PBEsol at r²SCAN's lattice run on theta-Al2O3, vacancy-H pair (V_O–H_i), charge -1, at a 3-fold site of O, Cs symmetry, local vibrational mode: the 3rd highest of 3, a bend or wag of H across its bonds to Al and Al finished: mode frequency (harmonic) = 1117 1/cm